Computed values

* ZnHg2MgCd2S6 in Cm, no. 8, -2% (001) biaxial strain: r2SCAN meta-GGA largest Hg–ligand distance in the first coordination shell 2.569 Å, strain along the (001) plane normal 2.324 %
* HgCd2Mg2Te5 in Imm2, no. 44, +1.6% (100) biaxial strain: r2SCAN meta-GGA largest Hg–ligand distance in the first coordination shell 2.873 Å, strain along the (100) plane normal -1.378 %
* HgZn3S4 in Cm, at 1 GPa: HSE06 hybrid DFT largest Hg–ligand distance in the first coordination shell 2.515 Å, volume strain ε_V -1.384 %
* HgCd2S2Te in Imm2, no. 44, -1.5% (010) biaxial strain: HSE06 hybrid DFT largest Hg–ligand distance in the first coordination shell 2.781 Å, strain along the (010) plane normal 1.438 %
* C2HgN2S2 in C2/m, at 1.5 GPa: HSE06+D3 largest Hg–ligand distance in the first coordination shell 2.682 Å, volume strain ε_V -9.647 %
* HgBeS2 in Cm, no. 8, +1.5% (001) biaxial strain: r2SCAN meta-GGA largest Hg–ligand distance in the first coordination shell 2.575 Å, strain along the (001) plane normal -1.287 %